When Sr2NaKCl6 (#146) (-0.8% biaxial strain in the (10-10) plane) is calculated with LC-ωPBE, the calculated band gap is 12.03 eV.